Computed values

LAK predicts that BaCuSF [P4/nmm, No. 129] has an average volume per atom of 19.7 Å3/atom.